crystal  space group  system  lab value  theory  remark  result
In5GaSe6  Cm  -  -  PET-OMAD-S+D3(BJ) (machine-learned potential)  -  formation energy -0.43 eV/atom
Mg6P3BrCl2  R32  -  -  PBE  -  effective mass of electrons 0.25 m_e
LuYGe₂O₇  C2, no. 5  -  -  PBEsol  doubtful  hole effective mass mh* harmonically averaged over directions 2.249 m_e
PtS₂  P3̄m1, no. 164  2D sheet, 2L  -  LDA  -  conduction band minimum below the vacuum level 5.03 eV
NiSi₂  -  (111) thin film, ~12 Å thick  -  PBE  -  E_vac − EF 4.55 eV
Ni₂Pt₂GeSi₃  Pm, no. 6  -  -  r2SCAN  -  density of states N(E) averaged over approximately EF ± 0.4 eV 0.238 states/eV per atom
TaK₂Cl₆  I4/mmm, no. 139  -  -  LDA  doubtful: the average over energy may be far from the value at the Fermi level itself, and can even change the other way  density of states N(E) averaged over approximately EF ± 0.4 eV 0.533 states/eV per atom
VTi₂C₃(001) surface  Immm, no. 71  13.5 Å thick layer  -  r2SCAN  -  density of states N(E) averaged over approximately EF ± 0.2 eV 0.329 states/eV per atom
w-BN(101̄0) surface  P6₃mc, no. 186  11.1 Å thick layer  -  PBE  -  ionisation energy 6.42 eV
Ba₃LiN  P6₃/mmc, no. 194  V_N⁰, 30-atom supercell, elemental reference states  -  PET-OMat-S (machine-learned potential)  -  formation energy E_f 1.67 eV
InCd₃(101̄0) surface  R3̄m, no. 166  3.9 Å thick layer  -  PBE  -  surface energy per unit area 0.41 J/m^2
zinc-blende ZnTe  -  Cu_Zn, substitution level 1/16  undoped ZnTe (F-43m): band gap 2.2 eV (approximate)  LDA  -  calculated maximum bandgap in the neighbourhood of the Fermi energy 0.960 eV; calculated E_LUMO − E_HOMO 0.000 eV
Heusler AlRu₂Ti  -  Hf_Ti, substitution level 1/8  -  PBEsol  -  lattice constant a 6.049 angstrom; avg. dopant–NN distance (8 neighbors) 2.661 angstrom; ΔV/V (per-atom volumes) 1.165 %
TiNb₂Sr₃O₉  P3̄m1, no. 164  Nb_Sr⁰ (site 1 of 2), 30-atom supercell, elemental reference states  -  PBE  doubtful: it includes the strain energy of another functional's geometry  formation energy E_f 6.30 eV
GaNiPdAs(100) surface  Pmn2₁, no. 31  7.0 Å thick layer  -  PBEsol  -  density of states N(E) averaged over approximately EF ± 0.2 eV 0.504 states/eV per atom
zinc-blende AlP  -  Hᵢ⁰, 54-atom cell, P-rich growth conditions  -  PBEsol  doubtful  formation energy E_f 1.69 eV